DFT results

According to optB88-vdW//rev-vdW-DF2, cyclo[CH2CH2CH2CH2CH2CH2CH2CH2] adsorbed on Ru(0001) (remark: the same calculation in rev-vdW-DF2 missed its lab check on binding energies) has a free energy of adsorption with harmonic vibrational contributions at 200 °C and 10 Pa of 0.25 eV, a free energy of adsorption with harmonic vibrational contributions at 300 °C and 10 Pa of 0.51 eV and a free energy of adsorption with harmonic vibrational contributions at 400 °C and 10 Pa of 0.76 eV.